Formula; System; Functional; Remark; Result
amorphous InGaZnO4 of low density (5.24 g/cm³); "Zn atom (bonded to 5 O; 2.83 Å from the defect) at interstitial H (charge +1; as a hydroxyl; nearest metals In at 2.6 Å, Zn at 2.6 Å, Ga at 2.7 Å, In at 2.8 Å and Zn at 2.8 Å)"; LAK on r²SCAN geometries; "such values missed their lab check; a learned potential made the glass"; zinc-67 quadrupolar coupling C_Q 23.1 MHz
α-cristobalite SiO2(101) at a single-silanol coverage of 4.9 groups/nm²; "etch step (*O)3Zr(OH) + HF(g) → (*O)3ZrF + H2O(g) (HF replacing OH; Zr in place of the reacting Si atom), simulation cell of 1.63 nm²"; r²SCAN+rVV10; -; ZPE correction to the reaction energy (separated reactants → separated products) 0.02 eV